DFT results

| Formula | Symmetry | System | Method | Remark | Result |
|---|---|---|---|---|---|
| MgCu6Zn | P4/mmm | +1.6% biaxial strain in the (110) plane | CHGNet 0.3.0 (machine-learned potential) | - | average volume per atom 13.0 Å³ per atom |
| CdHgSe2 | No. 156 | (11-20) plane strained biaxially by -4.5%, remaining dimensions unchanged | Stillinger-Weber (force field) | - | E_strain 45.96 meV atom⁻¹; direction-averaged in-plane stress σip (positive for tension) -6.365 GPa |
| Te4Se5 | No. 1 | biaxially strained by +0.75% in the (100) plane | PBE | - | calculated bandgap 0.00 eV |
| Fe3CoPt3Ni5 | Pmmm | - | r2SCAN | doubtful: it includes the strain energy of another functional's geometry | heat of formation -0.20 eV per atom |